At the PBEsol+DMFT level, the neutral cobalt vacancy (VCo) in CoGa₂Mn (space group P4/mmm) (32-site supercell) shows a largest lasting magnetic moment of any d shell in the paramagnetic regime of 2.533 Bohr magnetons and a maximum short-time (τ = 0) d-shell moment of 2.952 Bohr magnetons.
At the PBEsol+DMFT level, Br₆PdTl₂ (space group Fm3̄m) shows a largest lasting magnetic moment of any d shell in the paramagnetic regime of 0.004 Bohr magnetons and a maximum short-time (τ = 0) d-shell moment of 1.004 Bohr magnetons.
At the PBEsol+DMFT level, Ca₃N₃Ni₄Si₄ (space group I4/mmm) shows a largest lasting magnetic moment of any d shell in the paramagnetic regime of 0.040 Bohr magnetons and a maximum short-time (τ = 0) d-shell moment of 0.971 Bohr magnetons.
At the PBEsol+DMFT level, As₃BaMn₃(0001) (space group P6₃/m) (thickness t = 8.2 Å) shows a largest lasting magnetic moment of any d shell in the paramagnetic regime of 1.046 Bohr magnetons, a maximum short-time (τ = 0) d-shell moment of 2.236 Bohr magnetons and a quasiparticle mass enhancement of 2.381.